Relaxed structures from a DFT study of Ga on As's site next to S on As's site in GaAs (F-43m)

They can include metastable forms, forms that only their symmetry keeps from distorting, and reference structures, such as a clean host or a free molecule. Many lattices were held, and may come from another functional. Learned potentials proposed many of the starting structures, and made any amorphous part.

A supercell with the defect (30 As, 33 Ga and 1 S atoms, charge -1), relaxed in r2SCAN:
64
Lattice="0 0 -11.3358 11.3362 0 0 0 -11.3362 0" pbc="T T T"
Ga 5.652 -11.333 -11.331
Ga 2.831 -8.512 -11.333
Ga 0.01 -5.68 -11.31
Ga 8.479 -2.813 -11.31
As 1.398 -9.896 -9.9
As 7.087 -9.919 -9.918
As 4.249 -7.081 -9.922
As 9.904 -7.091 -9.917
As 7.082 -4.267 -9.921
As 1.429 -4.235 -9.935
As 4.253 -1.436 -9.921
As 9.914 -1.405 -9.911
Ga 2.842 -11.327 -8.522
Ga 0.015 -8.492 -8.482
Ga 5.661 -8.503 -8.505
Ga 2.812 -5.667 -8.514
Ga 8.504 -5.664 -8.495
Ga 5.666 -2.809 -8.507
Ga 11.329 -2.841 -8.515
Ga 8.491 -0.008 -8.493
As 4.253 -9.918 -7.081
As 9.925 -9.925 -7.071
As 1.427 -7.08 -7.08
As 7.087 -7.088 -7.082
As 4.253 -4.251 -7.093
As 9.92 -4.254 -7.082
As 1.418 -1.417 -7.099
As 7.082 -1.417 -7.085
Ga 5.681 -11.333 -5.672
Ga 2.823 -8.501 -5.669
Ga 8.507 -8.496 -5.652
Ga 0.012 -5.673 -5.679
Ga 5.671 -5.668 -5.66
Ga 2.833 -2.827 -5.666
Ga 8.503 -2.814 -5.685
Ga 0.015 -0.01 -5.644
As 1.451 -9.923 -4.25
As 1.391 -4.262 -4.264
As 9.914 -1.457 -4.25
As 4.261 -1.395 -4.275
As 7.096 -9.919 -4.238
As 4.254 -7.088 -4.249
As 9.947 -7.079 -4.226
As 7.103 -4.234 -4.244
Ga 8.536 -11.334 -2.835
Ga 0.009 -8.541 -2.824
Ga 5.679 -8.492 -2.824
Ga 8.488 -5.685 -2.833
Ga 2.843 -5.642 -2.847
Ga 0.084 -2.767 -2.785
Ga 5.64 -2.834 -2.847
Ga 2.783 -0.075 -2.793
As 4.252 -9.914 -1.445
As 9.925 -9.927 -1.381
As 1.411 -7.071 -1.435
As 7.095 -7.074 -1.394
S 9.876 -4.303 -1.385
As 4.252 -4.248 -1.402
Ga 1.399 -1.395 -1.387
As 7.089 -1.422 -1.44
Ga 2.787 -2.769 -0.068
Ga 8.501 -8.514 -0.016
Ga 5.652 -5.662 -0.018
Ga 0.054 -0.037 -0.018

A supercell with the defect (30 As, 33 Ga and 1 S atoms, charge -1), relaxed in HSE06:
64
Lattice="0 0 -11.3358 11.3362 0 0 0 -11.3362 0" pbc="T T T"
Ga 5.654 -11.334 -11.333
Ga 2.831 -8.511 -11.334
Ga 0.008 -5.677 -11.312
Ga 8.481 -2.814 -11.311
As 1.398 -9.895 -9.899
As 7.087 -9.919 -9.918
As 4.249 -7.082 -9.921
As 9.904 -7.089 -9.918
As 7.082 -4.267 -9.922
As 1.427 -4.238 -9.93
As 4.256 -1.436 -9.92
As 9.911 -1.405 -9.908
Ga 2.842 -11.328 -8.522
Ga 0.015 -8.491 -8.482
Ga 5.662 -8.504 -8.505
Ga 2.813 -5.67 -8.511
Ga 8.504 -5.665 -8.495
Ga 5.669 -2.81 -8.507
Ga 11.331 -2.839 -8.512
Ga 8.492 -0.006 -8.492
As 4.253 -9.918 -7.082
As 9.925 -9.922 -7.072
As 1.426 -7.081 -7.079
As 7.087 -7.087 -7.082
As 4.254 -4.251 -7.095
As 9.92 -4.254 -7.082
As 1.418 -1.415 -7.098
As 7.082 -1.417 -7.085
Ga 5.68 -11.335 -5.672
Ga 2.826 -8.501 -5.67
Ga 8.506 -8.498 -5.652
Ga 0.01 -5.675 -5.679
Ga 5.67 -5.668 -5.661
Ga 2.834 -2.828 -5.666
Ga 8.501 -2.817 -5.686
Ga 0.015 -0.008 -5.645
As 1.451 -9.92 -4.253
As 1.392 -4.266 -4.267
As 9.912 -1.457 -4.255
As 4.261 -1.395 -4.275
As 7.095 -9.921 -4.239
As 4.254 -7.087 -4.249
As 9.945 -7.079 -4.227
As 7.102 -4.235 -4.243
Ga 0.008 -8.542 -2.825
Ga 5.681 -8.492 -2.825
Ga 8.49 -5.682 -2.832
Ga 2.843 -5.643 -2.845
Ga 0.084 -2.771 -2.791
Ga 5.64 -2.834 -2.846
Ga 2.786 -0.071 -2.794
Ga 8.538 0.001 -2.836
As 4.254 -9.911 -1.445
As 9.921 -9.922 -1.383
As 1.409 -7.07 -1.434
As 7.095 -7.073 -1.397
As 4.254 -4.251 -1.402
S 9.875 -4.303 -1.386
Ga 1.398 -1.394 -1.382
As 7.09 -1.423 -1.441
Ga 2.791 -2.776 -0.062
Ga 8.499 -8.511 -0.014
Ga 5.653 -5.665 -0.017
Ga 0.047 -0.031 -0.013

A supercell with the defect (30 As, 33 Ga and 1 S atoms, charge -1), relaxed in PBEsol:
64
Lattice="0 0 -11.3358 11.3362 0 0 0 -11.3362 0" pbc="T T T"
Ga 5.653 -11.331 -11.332
Ga 0.002 -5.673 -11.313
Ga 8.478 -2.815 -11.316
As 1.398 -9.894 -9.9
As 7.087 -9.918 -9.918
As 4.248 -7.081 -9.923
As 9.906 -7.095 -9.917
As 7.081 -4.268 -9.922
As 1.427 -4.23 -9.938
As 4.25 -1.438 -9.928
As 9.911 -1.404 -9.912
Ga 2.844 -11.328 -8.524
Ga 0.018 -8.491 -8.476
Ga 5.662 -8.503 -8.505
Ga 2.808 -5.668 -8.516
Ga 8.506 -5.667 -8.497
Ga 5.668 -2.807 -8.512
Ga 11.328 -2.839 -8.513
Ga 8.492 -0.005 -8.491
As 4.253 -9.918 -7.082
As 9.928 -9.925 -7.068
As 1.428 -7.079 -7.075
As 7.087 -7.087 -7.082
As 9.92 -4.254 -7.082
As 4.252 -4.25 -7.101
As 1.418 -1.414 -7.1
As 7.082 -1.417 -7.086
Ga 5.682 -11.333 -5.672
Ga 2.825 -8.503 -5.668
Ga 8.507 -8.496 -5.651
Ga 0.01 -5.674 -5.676
Ga 5.669 -5.667 -5.663
Ga 2.832 -2.829 -5.67
Ga 8.504 -2.813 -5.685
Ga 0.018 -0.011 -5.638
As 1.39 -4.26 -4.263
As 4.257 -1.394 -4.278
As 1.457 -9.927 -4.244
As 7.098 -9.921 -4.237
As 4.254 -7.088 -4.25
As 9.948 -7.081 -4.224
As 7.102 -4.232 -4.246
As 9.923 -1.465 -4.245
Ga 0.009 -8.545 -2.823
Ga 5.682 -8.491 -2.826
Ga 8.49 -5.681 -2.831
Ga 2.843 -5.642 -2.849
Ga 0.082 -2.781 -2.769
Ga 5.638 -2.833 -2.849
Ga 2.787 -0.082 -2.79
Ga 8.543 -0.001 -2.837
As 4.249 -9.913 -1.449
As 9.929 -9.932 -1.378
As 1.407 -7.068 -1.437
As 7.096 -7.073 -1.394
S 9.877 -4.3 -1.384
As 4.249 -4.246 -1.404
Ga 1.393 -1.39 -1.382
As 7.086 -1.418 -1.444
Ga 2.785 -2.771 -0.072
Ga 2.829 -8.508 0
Ga 8.501 -8.514 -0.017
Ga 5.65 -5.663 -0.019
Ga 0.053 -0.036 -0.007

A supercell with the defect (30 As, 33 Ga and 1 S atoms, charge -1), relaxed in RPBE:
64
Lattice="0 0 -11.3358 11.3362 0 0 0 -11.3362 0" pbc="T T T"
Ga 5.652 -11.33 -11.335
Ga 0.004 -5.674 -11.312
Ga 8.479 -2.811 -11.318
As 1.398 -9.89 -9.896
As 7.087 -9.918 -9.919
As 4.248 -7.082 -9.923
As 9.905 -7.094 -9.918
As 7.084 -4.268 -9.925
As 1.429 -4.229 -9.939
As 4.252 -1.439 -9.928
As 9.911 -1.404 -9.909
Ga 2.844 -11.329 -8.525
Ga 0.012 -8.489 -8.474
Ga 5.661 -8.503 -8.505
Ga 2.809 -5.667 -8.518
Ga 8.505 -5.666 -8.498
Ga 5.67 -2.809 -8.512
Ga 11.329 -2.84 -8.512
Ga 8.492 -0.002 -8.491
As 4.253 -9.919 -7.083
As 9.927 -9.927 -7.063
As 1.429 -7.078 -7.076
As 7.087 -7.087 -7.082
As 4.252 -4.25 -7.101
As 9.919 -4.254 -7.082
As 1.418 -1.414 -7.1
As 7.082 -1.416 -7.086
Ga 5.684 -11.33 -5.673
Ga 2.826 -8.502 -5.67
Ga 8.506 -8.494 -5.651
Ga 0.009 -5.674 -5.677
Ga 5.669 -5.665 -5.664
Ga 2.831 -2.83 -5.669
Ga 8.505 -2.811 -5.686
Ga 0.018 -0.013 -5.634
As 4.255 -7.087 -4.251
As 1.387 -4.258 -4.263
As 4.26 -1.395 -4.28
As 1.46 -9.927 -4.244
As 7.1 -9.921 -4.236
As 9.95 -7.083 -4.224
As 7.102 -4.23 -4.247
As 9.925 -1.47 -4.241
Ga 2.841 -5.642 -2.852
Ga 0.01 -8.549 -2.822
Ga 5.682 -8.49 -2.827
Ga 8.489 -5.681 -2.838
Ga 0.078 -2.789 -2.76
Ga 5.636 -2.834 -2.849
Ga 2.787 -0.085 -2.791
Ga 8.545 -0.002 -2.838
As 4.248 -9.913 -1.452
As 9.928 -9.933 -1.375
As 1.407 -7.068 -1.438
As 7.097 -7.072 -1.397
S 9.875 -4.301 -1.385
As 4.249 -4.249 -1.403
Ga 1.39 -1.388 -1.379
As 7.086 -1.418 -1.446
Ga 2.788 -2.771 -0.073
Ga 2.828 -8.508 -0.002
Ga 8.5 -8.513 -0.017
Ga 5.651 -5.664 -0.018
Ga 0.052 -0.032 0
